DFT results

A (310) slab of InTe3 (No. 229) was studied in r2SCAN+rVV10, where its specific surface energy equals 0.33 J/m². Y4SbTe3 (Pm-3m) was studied in r2SCAN, where its bulk elastic modulus equals 66 GPa. Ag2ZnSiTe4 (No. 82) (temperature: 300) was studied in r2SCAN+rVV10, where its κ_L along the highest-κ direction at 300 K (r2SCAN, BTE) equals 1.03 W m⁻¹ K⁻¹, its isotope-pure κ_ph at T = 300 K, averaged over directions (BTE, r2SCAN) equals 1.02 W m⁻¹ K⁻¹, its four-phonon contribution to the total scattering rate of heat-carrying phonons at 300 K (BTE, r2SCAN) equals 26.2 %, its Λ_50 at 300 K (phonon BTE, r2SCAN) equals 32.4 nm, its κ_lat along the a axis at 300 K from the phonon Boltzmann equation in r2SCAN equals 1.03 W m⁻¹ K⁻¹ and its κ_L along b at 300 K (r2SCAN, phonon BTE) equals 1.03 W m⁻¹ K⁻¹. A (150) slab of K5CuO2(O2) (No. 66) was studied in r2SCAN+U, where its vacuum work function equals 2.04 eV.